First-principles data

Crystal  Theory  Remark  E_th (thermochemical, 0 K) [eV]
dissociative ionization of gaseous SiF2(NCO) into SiF(NCO) + F⁺ + 2 e⁻ by electron impact  B2GP-PLYP-D3(BJ)//ωB97X-D3(BJ)  not checked against measurements  22.04
gas-phase EI fragmentation MoH(CO)3 + e⁻ → [Mo(CO)3]⁺ + H + 2e⁻  PBE0-D3(BJ)//ωB97X-D3(BJ)  not checked against measurements  9.73
dissociative ionization of gaseous TiH2Cl into TiH2 + Cl⁺ + 2 e⁻ by electron impact  r2SCAN-D4//ωB97X-D3(BJ)  not checked against measurements  17.83
dissociative ionization of gaseous SnOBr into SnO + Br⁺ + 2 e⁻ by electron impact  ωB97M-V//ωB97X-D3(BJ)  not checked against measurements  13.11